Computed values

Formula; Space group; Theory; Formation enthalpy [eV/atom]; experiment
MgZnO2; P3m1; DFT-r2SCAN; -2.22; -
Ba4PtO6; R-3c; DFT-r2SCAN; -2.37; -
monoclinic CaOSe2V; C2/m; DFT-r2SCAN; -1.89; -
monoclinic zirconium(IV) fluoride; -; DFT-r2SCAN; -4.04; formation enthalpy -456.8 kcal/mol (β, monoclinic, single crystal, 298.15 K)
antifluorite disodium selenide; -; r2SCAN+rVV10; -1.25; formation enthalpy -341.4 kJ/mol (298 K)
monoclinic SrSc2F8 (strontium scandium fluoride); C2/m; DFT-r2SCAN; -4.25; -
tetragonal Ag2MgSnS4 (silver magnesium tin sulfide); P-42m; DFT-r2SCAN; -0.65; -
benitoite-type KMgO9P3; -; DFT-r2SCAN; -2.55; -
tetragonal Cs2HgF4 (cesium mercury fluoride); I4/mmm; DFT-r2SCAN; -2.41; -
MgBr2; P-3m1; r2SCAN+rVV10; -1.71; formation enthalpy -517 kJ/mol (trigonal)
kotoite-type cadmium orthoborate; -; DFT-r2SCAN; -1.92; -
Mg(ClO3)2·2H2O; P21/c; r2SCAN+rVV10; -0.88; -
chalcopyrite NaPN2; I-42d; DFT-r2SCAN; -0.80; -
monoclinic Sr2Cu2US5 (strontium copper uranium sulfide); C2/m; DFT-r2SCAN; -1.66; -
orthorhombic Mg2VN3 (magnesium vanadium nitride); Cmc2_1; DFT-r2SCAN; -1.16; -
perovskite potassium trifluoromagnesate; -; DFT-r2SCAN; -3.58; -
triclinic AgSO4·H2O; P-1; DFT-r2SCAN; -1.04; -
orthorhombic HfTi2Sb (hafnium titanium antimonide); Cmcm; DFT-r2SCAN; -0.47; -
trigonal BiO6PtSb; P-31c; DFT-r2SCAN; -1.21; -
monoclinic Ba2FeO4 (barium iron oxide); P2_1/c; r2SCAN+U; -2.41; -
orthorhombic AsHoS; Pnma; DFT-r2SCAN; -1.80; -
monoclinic B10La2O19Y; C2; DFT-r2SCAN; -2.87; -
rhombohedral MgCoFe4O8 (magnesium cobalt iron oxide); R3m; r2SCAN+U; -1.84; -
rhombohedral Ca3N2 (tricalcium dinitride); R-3c; DFT-r2SCAN; -0.94; Ca3N2 (Ia-3): formation enthalpy -431 kJ/mol (single crystal, 298 K)